Within r2SCAN, the (11-1) surface plane of monoclinic ScNb<sub>2</sub>O<sub>6</sub> (P2<sub>1</sub>/c) (top layer 3 O, then Sc<sub>2</sub>Nb<sub>4</sub>O<sub>6</sub>) is found to have an azimuthally averaged tensile surface stress of 2.7 N/m.
Within r2SCAN, the (100) surface of Mg2Ir5GaB2 (P4/mbm) (ending in Ir over Mg) is found to have an azimuthally averaged tensile surface stress of 2.4 N/m.
Within r2SCAN, the (110) surface of BaSn (Cmcm) (ending in Ba over Sn) is found to have an azimuthally averaged tensile surface stress of 0.6 N/m.
The (001) surface plane of tetragonal Rh<sub>2</sub>MoO<sub>6</sub> (P4<sub>2</sub>/mnm) (top layer half a plane of MoO<sub>2</sub>, then 2 O) was studied in r2SCAN, where its azimuthally averaged tensile surface stress equals -1.8 N/m.
The (0001) surface plane of trigonal K<sub>2</sub>GeF<sub>6</sub> (top layer K, then 3 F) was studied in r2SCAN, where its azimuthally averaged tensile surface stress equals -0.1 N/m.
Within r2SCAN, the (112) surface plane of monoclinic Hf<sub>4</sub>CuSi<sub>4</sub> (C2/m) (top layer Si, then HfSi) is found to have an azimuthally averaged tensile surface stress of 2.2 N/m.
Within r2SCAN, the (100) surface plane of tetragonal CaTiO<sub>3</sub> (I4/mcm) (top layer O, then CaTiO) is found to have an azimuthally averaged tensile surface stress of 0.5 N/m.
The (10-11) surface plane of hexagonal EuCuAs (P6<sub>3</sub>/mmc) (top layer half a plane of Eu, then Cu) was studied in r2SCAN, where its azimuthally averaged tensile surface stress equals -0.1 N/m.